Q: What does DFT (PBEsol) give for the (010) surface of Y2Hf2N3 (space group C2/m) (6.7 Å film)?
A: The γ_surf is 2.11 J m-2.

Task: estimate the HSE06 hybrid DFT result for a (101)-oriented surface of yttrium tetraboride (YB4) (space group P4/mbm, #127) (3.5 Å thin film).
Answer: work function φ 4.11 eV
Experiment gives YB4 (phase not stated) a work function of 3.45 eV (1890 K, effective work function, approximate, thermionic emission).

Q: What does DFT-LDA give for a Ge substitutional on Sb in ordered In0.5Al0.5P0.5Sb0.5 (space group Pmc21, #26) (1 out of 8)?
A: The calculated energy of the lowest unoccupied state relative to the highest occupied state is 0.000 eV.

Q: What does PBEsol+SOC give for Eu2SiS4 (space group P21/m) (remark: doubtful)?
A: The largest local spin magnetic moment μ_spin is 6.607 Bohr magnetons and the max. abs. orbital moment on a single atom is 0.191 Bohr magnetons.